amorphous 2:1:3 indium-gallium-zinc oxide, O atom (bonded to 1 In and 3 Zn; 3.36 Å from the defect) at interstitial H (charge +1; as a hydroxyl; nearest metals In at 2.3 Å, Zn at 2.5 Å, In at 2.6 Å, Zn at 3.0 Å and In at 3.1 Å) by HSE06 on r2SCAN geometries (remark: such values missed their lab check; a learned potential made the glass) → ¹⁷O NMR quadrupolar coupling parameter C_Q 1.84 MHz
amorphous ternary oxide containing gallium and zinc in a mole ratio of 5 to 1, Ga atom (neighbours O at 1.78, 1.80 and 1.83 Å; nearest metal Ga at 2.77 Å; 1.9 Å from the defect) with the most spin in its sphere at an O vacancy (charge +1; the missing O was bonded to 2 Ga and 1 Zn; nearest metals Ga at 1.9 Å, Ga at 1.9 Å, Zn at 2.6 Å, Ga at 3.1 Å and Ga at 3.3 Å) by LAK on r2SCAN geometries (remark: not checked against measurements; a learned potential made the glass; the isotropic part lacks core polarization; this form is never the stable one in HSE06) → isotropic component of the ⁶⁹Ga hyperfine coupling tensor 661 MHz, ⁶⁹Ga principal HFCC (smallest in magnitude) 596 MHz, intermediate-magnitude ⁶⁹Ga A-tensor principal component 599 MHz, largest-magnitude ⁶⁹Ga A-tensor principal component 789 MHz
low-density non-crystalline InGaZnO4 (mass density 4.75 g/cm³), In atom (bonded to 5 O; 3.12 Å from the defect) at an O vacancy holding two H (charge +2; as one H on metal and a hydroxyl; the missing O was bonded to 1 In and 3 Zn; nearest metals Zn at 1.9 Å, In at 1.9 Å, Zn at 2.0 Å, Zn at 3.1 Å and Zn at 3.2 Å) by HSE06 on r2SCAN geometries (remark: such values missed their lab check, which had only other elements; a learned potential made the glass) → ¹¹⁵In quadrupolar coupling constant C_Q 141 MHz
gaseous Re(OH)2⁺, triplet, cation of: dihydroxorhenium by B2GP-PLYP-D3(BJ)//ωB97X-D3(BJ) (remark: a ground state's spin is unsure) → quintet–triplet electronic energy gap (E_Q − E_T) 0.14 eV